Simulation summary

Compound	Symmetry	Theory	m_h* along the heaviest direction [m_e]	Density of states effective mass of holes m_dh [m_e]	Energy separation between the highest and second-highest valence bands at the VBM k-point [eV]	Minimum VB1–VB2 splitting over states near the VBM [eV]
Na2SnCl6	R3	r²SCAN	30.83	21.27	0.14	0.00